Computed values

a bilayer of boron phosphide on WSSe (S-W-Se from the bottom) in AbA Cb stacking, sites lettered from the bottom, anions in capitals, strained to a common lattice; HSE06 on r2SCAN+rVV10 geometries (remark: not checked against measurements); calculated E_gap: 1.02 eV
amorphous-phase TiSi₂O₆, reaction Ti-O + NH3 → Ti-NH2 + H-O of one molecule with one Ti-O bond, pre-reaction complex at a representative 1.79 Å Ti–O bond, attacked Ti coordinated by 5 O, leaving O by 2 Ti at 120° to that bond; r2SCAN+rVV10 (remark: a learned potential made the glass; other bonds change too); q_Bader(attacked Ti): 2.31 e; Bader charge of the leaving oxygen: -1.06 e; Bader charge q of the N from the incoming molecule: -1.25 e; Bader charge on the transferred H atom: 0.47 e
CCO adsorbed on Rh(211) with a precoverage of 3.7 CHC nm⁻², in-plane cell area 1.07 nm²; rev-vdW-DF2 (remark: this method missed its lab check on clean surfaces); energy of formation from CH₄(g), H₂O(g) and H₂(g): 2.87 eV; E_ads − E_ads(clean surface), positive if weaker: 0.39 eV
the gas-phase silylation Sn(CH3)4 + Si2H6 → Sn(SiH3)(CH3)3 + SiH3CH3; transition-state theory with Eckart tunneling on PBE0-D3(BJ)//ωB97X-D3(BJ) (remark: not checked against measurements); log10 k_HPL at 100 °C (k in cm³/molecule/s): -51.1; log10 k_HPL at 200 °C (k in cm³/molecule/s): -43.4; log10 k_HPL at 300 °C (k in cm³/molecule/s): -38.4; log10 k_HPL at 400 °C (k in cm³/molecule/s): -34.8
wurtzite GaN [P63mc], Al on Ga's site next to interstitial N, charge 0, C1 symmetry, local vibrational mode: the highest of 6, mainly a stretch of N-N; HSE06 at r2SCAN's lattice; ν_harm: 1312 cm⁻¹
wurtzite AlN [P63mc], Ga on Al's site next to Li on Al's site, charge 0, spin 1, about Cs symmetry; r2SCAN on HSE06 geometries; total spin population on the Al atoms: 0.00 electrons; total spin population on the Ga atoms: -0.01 electrons; total spin population on the Li atoms: 0.06 electrons; total spin population on the N atoms: 1.95 electrons
reaction AlH3(N(CH3)3)* → AlH2(N(CH3)3)* + H* on Al/Ni-terminated NiAl(110) precovered with 0.6 iPr-amd per nm², 1.64 nm² cell, iPr-amd: N,N'-diisopropylacetamidinate; r2SCAN+rVV10//rev-vdW-DF2 (remark: the same calculation in rev-vdW-DF2 missed its lab check on clean surfaces' barriers; the clean surface's cell may differ in width); transition-state energy relative to that on the clean surface, both referenced to the gas phase: 0.07 eV
hexagonal CdSe [#186], wurtzite, uniaxial tension along [101̄0], all other stress components relaxed; HSE06 on r2SCAN geometries (remark: on a coarse k-mesh that may miss the band edges); energy gap Eg at the strain of maximum r2SCAN stress: 0.90 eV
CHOH adsorbed on Mo(110) precovered with 1.1 PhMe per nm², in-plane cell area 1.75 nm²; rev-vdW-DF2; q_ads (Bader): -0.83 e; adsorption-induced work function change: 0.00 eV; ω_max of the adsorbate (harmonic): 3575 cm⁻¹
4H-SiC (P63mc) doped with 3.8×10²⁰ cm⁻³ Te (0.781% of the C sublattice), ordered neutral dopants, h site next to 4 Si, undoped-host r2SCAN lattice, site symmetry Cs, no SOC; LAK on r2SCAN geometries (remark: not checked against measurements; another form is close in energy, and other methods may prefer it); calculated centroid of the lowest in-gap impurity band above the VBM: 0.15 eV; calculated lower band edge of the lowest impurity band inside the band gap above the valence-band top: 0.00 eV; calculated top of the lowest impurity-derived gap band above Ev: 0.34 eV; occupation of the lowest dopant-induced band in the gap: 100 %; share on Te of the lowest impurity band in the gap: 20 %; Te-neighbor share of the lowest in-gap impurity band: 5 %
5-atom Ag cluster on the bare RuO₂(110) surface, lowest-energy 3D or upright configuration; PBEsol (remark: the slab's magnetism may be an artefact); shortest Ag-Ag distance in the cluster: 2.65 Å; minimum distance to surface O atoms: 2.13 Å; Q_Bader of the cluster: 1.15 e; cluster net spin magnetic moment from Hirshfeld analysis: 0.0 μ_B; E_adh, frozen free-cluster reference (positive = bound): 5.52 eV
gas-phase reaction Hf(CH3)2Cp2 + SiH(NH2)3 → HfH(CH3)2Cp + Si(NH2)3(cyclo[CHCHCHCHCH]), second reactant: a molecular model of a hydride on nitride; surface modeled: silicon nitride; ωB97M-V//ωB97X-D3(BJ) (remark: not checked against measurements; the saddle lies below the separated products; another of the model's groups binds in the highest saddle, which may lie too low); enthalpic barrier at 298 K from infinitely separated reactants along the singlet reaction path: 140.9 kJ/mol
Si vacancy near the interface of amorphous SiO₂ on amorphous InGaZnO₄, within non-crystalline SiO₂, 1.8 Å from interface no. 1; TASK (remark: one site in one model; a metastable level in HSE06; includes a wider rearrangement of the stack; the same calculation in HSE06 missed its lab check); (0/-1) charge transition level above the a-InGaZnO₄ VBM: 0.93 eV
interstitial H near the pseudomorphic Al₀.₂₅Ga₀.₇₅As/GaAs(001) interface, 5.7 Å deep in GaAs (interface 1), coordination 1 As + 1 Ga in charge state +1, 1 Ga in charge state -1; HSE06 (remark: one site in one model; a metastable level; its depth differs with its charge; this method missed its lab check); (0/-1) charge transition level above the VBM of GaAs: 0.36 eV; E_CBM(GaAs) − ε(0/-1): 0.88 eV; (0/-1) charge transition level above the VBM of Al₀.₂₅Ga₀.₇₅As: 0.50 eV; E_CBM(Al₀.₂₅Ga₀.₇₅As) − ε(0/-1): 1.07 eV
polar o-ZrO₂ co-doped with cation-site Y (6.25%) and anion-site Cl (3.12%), σ = 0, single SQS configuration, Zr₃₀Y₂O₆₂Cl₂; LDA (remark: not checked against measurements); cell parameter a: 5.254 Å; unit-cell dimension along the b axis: 5.065 Å; unit-cell dimension along the c axis: 5.066 Å
w-Al₀.₇₅Sc₀.₂₅N:(Ca,O) with Ca substituting 2.08% of cations and O substituting 2.08% of anions, zero stress, one Al₃₅Sc₁₂CaN₄₇O SQS supercell, coherent switching path through the planar layered-hexagonal structure; r2SCAN+rVV10 (remark: not checked against measurements); energy barrier for polarization reversal: 127.5 meV per formula unit; energy difference between the reversed and initial states at fixed dopant positions: 12.5 meV per formula unit; spontaneous polarization Ps (half the switched charge along c): 115.2 μC/cm2
amorphous indium gallium zinc oxide with an atomic ratio of In:Ga:Zn = 1:3:6, Zn atom (bonded to 4 O and 1 H; to 4 O without the defect; 1.83 Å from the defect) at interstitial H (charge -1; as H on metal; nearest metals Zn at 1.6 Å, Zn at 1.8 Å, Ga at 2.5 Å, Zn at 3.1 Å and Zn at 3.3 Å); r2SCAN (remark: not checked against measurements; a learned potential made the glass; usually not the lowest form at this charge; without the cell's charged background, about 0.2 eV higher per unit of positive charge; with the core hole its sign may differ); ΔEB(Zn 1s, initial state) with respect to the pristine-film Zn average: -0.09 eV; defect-induced initial-state shift in the Zn 1s binding energy of the same atom: -0.31 eV
lone Sb ad-atom directly on InP(110), with no layer in between; r2SCAN+rVV10; distance to the closest P atom at the energetically most favorable site: 2.59 Å; elevation above the unadsorbed surface's outermost atom at the energetically lowest site: 1.01 Å; net Bader charge at the lowest-energy adsorption site: 0.03 e; abs(ms) of the adatom from Hirshfeld partitioning, lowest-energy adsorption site: 0.62 μ_B
an O vacancy near the interface of La-doped HfO2/SiO2 on Si(001), 1.0 Å into the amorphous HfO2 from interface 2, the first interface of SiO2 with HfO2, total charge +1, reaction: H in the O vacancy → the vacancy + H on a nearby anion; r2SCAN + harmonic transition-state theory (remark: one path at one site in one model; only H's modes are counted; no tunnelling; not checked against measurements); kH/kD for the forward reaction at 125 °C: 2.2; kH/kD for the forward reaction at 400 °C: 1.7; reverse H/D kinetic isotope effect at 125 °C: 3.6; reverse H/D kinetic isotope effect at 400 °C: 2.3
HfSiO4 [I41/amd], Ti on Hf's site next to a vacancy of Si, in its lowest form at each charge; r2SCAN (remark: the supercell may bias an open shell's anisotropy; not checked against measurements); rate of change of the formation energy with equibiaxial tensile strain in (001), charge -1, Fermi level at the top of the valence band: 12 meV/%; strain derivative of the defect formation energy for uniaxial stress along [100] (tensile strain positive), charge state -1, EF at the VBM, minimum over defect orientations: -22 meV/%; formation energy change per unit tensile strain under [100] uniaxial stress, highest value over orientations, q = -1, EF at the valence band maximum: 34 meV/%
H₂PO₄⁻-induced splitting of Al(OH)₂(H₂O)-OAl(OH)₂(H₂O) (Al₂O₃ model cluster) at its Al–O bond under aqueous conditions, 3 additional explicit water molecules, 1 M etchant, pathway in which the metal first binds the incoming group; ωB97M-V/SMD//B3LYP-D4 (remark: this method missed its lab check; the change with temperature is unreliable; the metal has fewer neighbors than in many solids, so may react far more easily than its film; the metal may hold too few waters; ωB97M-V's barriers on metals are below measured ones; forms with a further bridge, which can be much lower, were left out); largest free energy barrier at 80 °C measured from the reactants or any preceding minimum: 33.6 kJ/mol; log10(k_Eyring/s⁻¹) per bond at 80 °C with 1 mol/L etchant: 7.9; largest free energy barrier at 160 °C measured from the reactants or any preceding minimum: 33.8 kJ/mol; log10(k_Eyring/s⁻¹) per bond at 160 °C with 1 mol/L etchant: 8.9
carbon on the oxygen site near the interface of a-HfO₂ on a-InGaZn₄O₇, within non-crystalline HfO₂, 0.2 Å from interface no. 1; TASK (remark: one site in one model; a metastable level in HSE06; the same calculation in HSE06 missed its lab check); (-1/-2) charge transition level above the a-InGaZn₄O₇ VBM: 1.57 eV
an N dangling bond (backed by two Si and one Al) with added F near the interface of Si3N4 on the polar faces of Al0.25Ga0.75N, 1.1 Å into the amorphous Si3N4 from interface 1, the metal face, (0001), of Al0.25Ga0.75N against Si3N4; TASK (remark: one site in one model; a lower structure may be missing; the passivant doesn't stay bonded at the defect; the defect moves or rebonds away from this site; the same calculation in HSE06 missed its lab check); (-1/-2) charge transition level above the VBM of Al₀.₂₅Ga₀.₇₅N: 1.27 eV
gas-phase dissociative ionization e⁻ + Cr(CO)4(CNMe) → Cr(CO)4⁺ + CNMe + 2 e⁻, CNMe: methyl isocyanide; r2SCAN-D4//ωB97X-D3(BJ) (remark: a ground state's spin is unsure); 0 K thermochemical threshold energy: 9.72 eV
gaseous Re(NH2NH)Cl4; r2SCAN-D4//ωB97X-D3(BJ) (remark: the singlet is spin-contaminated, so the true gap may be twice this; strong spin-orbit coupling is left out); ΔEST (singlet minus triplet): 29.9 kJ/mol
MgO, Sc–Sc complex (Sc_Mg–Sc_Mg), charge +1, spin 1/2, about D2h symmetry, nucleus: O with 4 Mg at 2.06 to 2.16 Å and 2 Sc at 2.15 to 2.16 Å, 2.15 Å from the atom with the most spin, mean of 2 alike; PBEsol on HSE06 geometries (remark: the sign means little, as η is near 1); eQV_zz/h at the ¹⁷O nucleus: -1.00 MHz
amorphous In-Zn mixed oxide with a molar In-to-Zn ratio of 2:1, In atom (with a share of the trapped electrons; neighbours O at 2.11, 2.13 and 2.25 Å; nearest metal In at 2.80 Å; 1.73 Å from the defect) at an O vacancy (charge 0; the missing O was bonded to 3 In; nearest metals In at 1.7 Å, In at 2.3 Å, In at 2.5 Å, In at 3.0 Å and In at 3.2 Å); r2SCAN (remark: a learned potential made the glass; the structure isn't a minimum in HSE06); ns(defect) − ns(no defect) within the same atom's sphere: 0.17
ZnTe, Sn atom occupying a Zn lattice site (Sn_Zn), ground-state configuration in each charge state; r2SCAN (remark: not checked against measurements); relaxation volume of the defect with charge +1, electron chemical potential at the VBM: 26.4 Å^3; relaxation volume for q = +1, EF at the CBM: 42.5 Å^3; rate of change of the formation energy with equibiaxial tensile strain in (001), charge +1, Fermi level at the top of the valence band: -75 meV/%; linear coefficient of E_f(ε) for uniaxial stress in the [110] direction, ε > 0 in tension, charge state +1, εF at the VBM: -37 meV/%
clean Si(001)-2×1, reaction AsH3(g) → AsH2* + H* (dissociative adsorption; AsH2 goes to the As atom and H to the Si atom) at the two atoms of one dimer (bare Si and bare As), 2.36 nm² cell; r2SCAN+rVV10 (remark: the adsorbed state is at another site); ZPE correction to the adsorption energy of the unreacted adsorbed state: 0.06 eV
amorphous In-Zn oxide (In:Zn = 1:3), O atom (neighbours Zn at 1.87 Å (which has 4 O), Zn at 1.88 Å (4 O), Zn at 1.93 Å (4 O); 2.94 Å from the defect) at an O vacancy (charge 0; the missing O was bonded to 2 In and 1 Zn; nearest metals In at 2.0 Å, In at 2.1 Å, Zn at 2.6 Å, Zn at 2.8 Å and Zn at 3.4 Å), 1 eV broadening, energy scale calibrated to ZnO's measured peak; r2SCAN with a full core hole (remark: such values missed their lab check; a learned potential made the glass; it may ionize in a larger cell); O K-edge absorption onset at a cross section of 0.25 Mb: 531.52 eV; centre of gravity of the oxygen K-edge X-ray absorption spectrum over 528–548 eV: 539.03 eV; X-ray absorption peak energy Ep (O K edge, 1st of 3 peaks): 534.1 eV; energy position of oxygen K-edge XANES peak 2 of 3: 542.3 eV; oxygen K-edge NEXAFS peak position (3rd peak out of 3): 546.7 eV
the aqueous cleavage of the Si-N bond of Si(NHSiH3)(OH)2-NHSiH3 (a cluster model of silicon nitride) by HF with HCl, 3 further explicit waters, etchant at 1 mol/L, its parts already together, associative path; B3LYP-D4/C-PCM (remark: this method missed its lab check; ωB97M-V's Si-N barriers are far below those from measured etch rates); rise in G at 25 °C evaluated between the same two points as the ωB97M-V barrier: 40.3 kJ/mol
aqueous cleavage of the Ge-Ge bond of Ge(OGeH3)2(GeH3)-GeH3 (a cluster model of germanium under its native oxide) by water, neat H₂O, associative path, 3 added explicit H₂O; ωB97M-V/SMD//B3LYP-D4 (remark: this method missed its lab check; the change with temperature is unreliable; ωB97M-V's barriers for Ge and SiGe are far above those from measured etch rates); largest free energy barrier at 80 °C measured from the reactants or any preceding minimum: 149.0 kJ/mol; common logarithm of the transition-state theory (TST) rate per bond per second in pure water at 80 °C: -9.2; largest free energy barrier at 160 °C measured from the reactants or any preceding minimum: 164.5 kJ/mol; common logarithm of the transition-state theory (TST) rate per bond per second in pure water at 160 °C: -6.9